Calculated properties

Formula; Case; Method; Remark; Arrhenius parameter Ea for the forward rate constant at 250 °C [eV]; log10 of the forward reaction rate constant in s⁻¹, T = 250 °C; log10 of the reverse rate constant in s⁻¹ at 250 °C; Ea for desorption of the gaseous product (Arrhenius, 250 °C) [eV]; log10 of the desorption rate constant of the gaseous product in s⁻¹ at 250 °C
amorphous Al2O3 film surface with an areal OH density of 7.2/nm²; "reaction C5HF6O2* + H* → Hhfac at a full inhibitor layer of hexafluoroacetylacetone (enol) (bound by Hhfac + OH* → C5HO2F6* + H2O; 2.7 per nm²), 1.11 nm² supercell"; transition-state theory on optB88-vdW//r2SCAN+rVV10; "r2SCAN+rVV10 missed its lab check on layers' densities and losses; one patch of a glass that a learned potential made; the slab has a lower form"; 1.00; 3.7; 12.4; 0.93; 9.1